First-principles data

polar Pca2_1 ZrO$_2$(001) slab between the (110) faces of two tungsten electrodes shorted together, 8 cation planes thick, bcc W strained to fit the film, abrupt single-domain model, polarization counted from cubic fluorite, with 1/2 O removed and 1/2 F added for each outermost cation at its top interface, polarized away from the top interface
functional: RPBE on r²SCAN+rVV10 geometries
remark: not checked against measurements; includes any change in the interface's reconstruction
energy change from the stoichiometric interface (relative to O2 and F2 at 0 K, uncorrected): 0.23 eV per O replaced